Calculated properties

Q: What does r2SCAN+U and HSE06 give for orthorhombic Pt2PdCoO6 (space group Cmmm, no. 65)?
A: The max. polar LO freq. is 735 cm⁻¹.

Q: What does r2SCAN with spin–orbit coupling give for tetragonal CdAg2SiTe4 (space group I-42m, no. 121) (remark: The undoped crystal's own electrons and holes change the coefficient by 10 μV/K or more up to 10¹⁸ per cm³ at 600 K and up to 10¹⁹ at 900 K, and the second set's often at heavier doping and lower temperature too. Those values, of which some even have their sign reversed, hang on the gap, and on giving electrons and holes the same relaxation time. r2SCAN usually makes a gap too narrow. HSE06 gives these bands a gap of 0.90 eV)?
A: The undoped a-axis Seebeck coefficient at 300 K is -551 uV/K, the undoped a-axis Seebeck coefficient at 600 K is -312 uV/K, the undoped a-axis Seebeck coefficient at 900 K is -220 uV/K, the undoped thermopower at 300 K with ∇T along c is -586 uV/K, the undoped thermopower at 600 K with ∇T along c is -283 uV/K and the undoped thermopower at 900 K with ∇T along c is -180 uV/K.